Computed values

ScVB4, (11-20) surface slab, about 8 Å thick, with Y for the outermost Sc | HSE06 | E_vac − E_F: 3.79 eV
Au2AgIn2 [Pmmn, No. 59], (100)-oriented surface, 9.2 Å film | PBEsol | surface energy per unit area: 0.79 J m⁻²
scheelite-type YVO4, hydrogen at the oxygen position (H(O)), 12.5% H | optB88-vdW | total magnetization of the cell: 1 Bohr magnetons | highest spin magnetic moment among all atomic sites: 0.869 Bohr magnetons
Ag6SiSO8 [I41/amd] | HSE06 | computed widest DOS gap near the Fermi level E_F: 1.086 eV | computed highest occupied to lowest unoccupied eigenvalue gap: 0.922 eV
luzonite (Cu3AsS4) | r2SCAN+D3(BJ)-ATM (remark: doubtful: the average over energy may be far from the value at the Fermi level itself, and can even change the other way) | DOS within ~0.4 eV of E_F: 0.180 states/eV per atom
Ta7Mo [Cmmm, No. 65], hafnium at the tantalum position (Hf(Ta)) (next to 8 Ta), 3.57% Hf | mBEEF | DOS within ~0.4 eV of E_F: 1.216 states/eV per atom
BaIr2 [P4332, No. 212], silicon at the iridium position (Si(Ir)), 1 in 16 | r2SCAN | DOS within ~0.4 eV of E_F: 0.534 states/eV per atom
CaScSb [I4/mmm, No. 139], (100)-oriented surface, 8.9 Å film | mBEEF | DOS within ~0.2 eV of E_F: 1.206 states/eV per atom